Formula	Symmetry	Method	Complexity factor of the electrons in HSE06	Electron mass in HSE06, in the lightest direction [mₑ]	Electron mass in HSE06, in the heaviest direction [mₑ]	Least vertical distance from the electrons' band to the next, near its edge, in HSE06 [eV]	Assured complexity factor of the electrons in HSE06	Assured density-of-states mass of the electrons in HSE06 [mₑ]
tetragonal CuGaGeS₄	I4̄, #82	HSE06	1.1	0.25	0.31	0.90	0.9	0.25
Si2BP	I-42d	HSE06	2.6	0.23	1.78	0.00	1.7	0.54
orthorhombic Si₂Se	Cmcm, #63	HSE06	4.6	0.14	47.2	0.66	4.6	0.88
rhombohedral ZnGaAsS	R3m, #160	HSE06	0.9	0.14	0.15	0.59	0.9	0.14